1. (1̄11)-oriented HfF₄ surface, reaction Hf(hfac)4* → Hf vacancy + Hf(hfac)4(g) at a top Hf atom (originally bonded to 6 F), 1.78 nm² cell: HSE06-D3(BJ)//r2SCAN+rVV10 (remark: not checked against measurements; a state may be metastable) etch product desorption energy 1.10 eV
2. (101̄4)-oriented MnCl₂ surface, reaction Mn(CF3COO)* + Cl* → Mn vacancy + MnCl(CF3COO)(g) at a top Mn atom (originally bonded to 5 Cl), 1.58 nm² cell: rev-vdW-DF2//r2SCAN+rVV10 (remark: not checked against measurements) etch product desorption energy 2.37 eV
3. α-PdCl₂(110), reaction Pd(OH)* + Cl* → Pd vacancy + PdCl(OH)(g) at a top Pd atom (originally bonded to 4 Cl), 1.55 nm² cell: r2SCAN+rVV10 (remark: not checked against measurements; another spin state is close in energy) etch product desorption energy 5.29 eV
4. (110)-oriented CuCl surface, reaction Cu(THF)* + Cl* → Cu vacancy + CuCl(THF)(g) at a top Cu atom (originally bonded to 3 Cl), 1.60 nm² cell: r2SCAN+rVV10 (remark: not checked against measurements; the whole slab distorted, so it may not be the real surface) etch product desorption energy 2.23 eV
5. hexacoordinate site on the (011̄2) face of GaF₃, reaction Ga(HCOO)3* → Ga vacancy + Ga(HCOO)3(g) at a top Ga atom (originally bonded to 6 F), 2.01 nm² cell: HSE06-D3(BJ)//r2SCAN+rVV10 (remark: not checked against measurements; a state may be metastable) etch product desorption energy 4.80 eV
6. amorphous HfOF₂, reaction Hf(acac)3* + F* → Hf vacancy + HfF(acac)3(g) at a top Hf atom (originally bonded to 6 F), 1.39 nm² cell: ωB97M-V//r2SCAN+rVV10 (remark: not checked against measurements; a state may be metastable; crowded by its periodic images; one site of one small amorphous model) etch product desorption energy 4.09 eV
7. (110)-oriented MgF₂ surface, reaction MgI2* → Mg vacancy + MgI2(g) at a top Mg atom (originally bonded to 5 F), 1.58 nm² cell: RPBE//r2SCAN+rVV10 (remark: not checked against measurements; a state may be metastable) etch product desorption energy 1.39 eV
8. (111)-oriented BaF₂ surface, reaction Ba(py)* + 2 F* → Ba vacancy + BaF2(py)(g) (py = pyridine) at a top Ba atom (originally bonded to 7 F), 1.48 nm² cell: RPBE//r2SCAN+rVV10 (remark: not checked against measurements) etch product desorption energy 3.66 eV
9. fluorinated (1̄11)-oriented slab of monoclinic HfO₂ with 18.3 × 10¹⁴ fluorine atoms per cm², reaction Hf(CH3CN)* + 4 F* → Hf vacancy + HfF4(CH3CN)(g) at a top Hf atom (originally bonded to 6 F; already out on the surface, 6.3 Å from its lattice site), in a rebuilt form of the surface, 1.31 nm² cell: RPBE//r2SCAN+rVV10 (remark: not checked against measurements; the surface has many rebuilt forms, and lower ones may exist; the surface is metastable, as it has a lower form) etch product desorption energy 0.09 eV
10. (100) surface of δ-ZnCl₂, reaction ZnI* + Cl* → Zn vacancy + ZnClI(g) at a top Zn atom (originally bonded to 4 Cl), 1.82 nm² cell: HSE06-D3(BJ)//r2SCAN+rVV10 (remark: not checked against measurements) etch product desorption energy 2.69 eV
11. hexacoordinate site on the (100) face of ScF₃, reaction Sc(HCOO)* + 2 F* → Sc vacancy + ScF2(HCOO)(g) at a top Sc atom (originally bonded to 6 F), 1.62 nm² cell: r2SCAN+rVV10 (remark: not checked against measurements; includes a rearrangement of the surface; the vacancy's form may be peculiar to r2SCAN+rVV10) etch product desorption energy 4.94 eV
12. (111)-oriented CdF₂ surface, reaction Cd(NMe2)* + F* → Cd vacancy + CdF(NMe2)(g) at a top Cd atom (originally bonded to 7 F), 1.50 nm² cell: rev-vdW-DF2//r2SCAN+rVV10 (remark: not checked against measurements; a state may be metastable) etch product desorption energy 3.42 eV
13. NiCl₂(101̄4) with an extra NiCl₂ formula unit, reaction Ni(OCH3)* + Cl* → NiCl(OCH3)(g) at the added Ni atom (originally bonded to 4 Cl), 1.44 nm² cell: RPBE//r2SCAN+rVV10 (remark: not checked against measurements; its electronic state is in doubt) etch product desorption energy 0.20 eV
14. fluorine-terminated bixbyite-type Y₂O₃(111) with a F surface density of 3.1 nm⁻², reaction YH3* → Y vacancy + YH3(g) at a top Y atom (originally bonded to 3 O and 3 F), 1.94 nm² cell: ωB97M-V//r2SCAN+rVV10 (remark: not checked against measurements) etch product desorption energy 8.98 eV
15. (101̄4)-oriented MgCl₂ surface, reaction Mg(SCH3)2* → Mg vacancy + Mg(SCH3)2(g) at a top Mg atom (originally bonded to 5 Cl), 1.56 nm² cell: ωB97M-V//r2SCAN+rVV10 (remark: not checked against measurements) etch product desorption energy 3.91 eV
16. (110)-oriented NiF₂ surface, reaction Ni(Me2amd)* + F* → Ni vacancy + NiF(Me2amd)(g) (Me2amd = N,N'-dimethylacetamidinate) at a top Ni atom (originally bonded to 5 F), 1.20 nm² cell: rev-vdW-DF2//r2SCAN+rVV10 (remark: not checked against measurements; its electronic state is in doubt) etch product desorption energy 4.73 eV